Calculated properties

GGA-PBEsol run on HfZrN₂ [P4mm, No. 99], -2% biaxial strain in the (001) plane finished: volume = 11.2 Å³/atom
GGA-PBE run on W₂GeSiTe₈ [Pmmm, No. 47] finished: volume = 29.2 Å³/atom
SevenNet-0 (machine-learned potential) run on CuAu-type NiPt finished: volume = 13.4 Å³/atom
SevenNet-0 (machine-learned potential) run on WMoO₆ [P4cc, No. 103], -1% biaxial strain in the (001) plane finished: volume = 14.1 Å³/atom
GGA-PBEsol run on BiNbO2 [R-3m] finished: volume = 17.8 Å³/atom
GGA-PBEsol run on LiMn₃Fe₂O₈ [R3m, No. 160], at 3 GPa finished: volume = 9.3 Å³/atom
GGA-PBE run on Y₃GaN₄ [P3m1, No. 156], at 4 GPa finished: volume = 15.9 Å³/atom
PET-OMat-S (machine-learned potential) run on CdSnSeTe [R3m, No. 160] finished: volume = 28.6 Å³/atom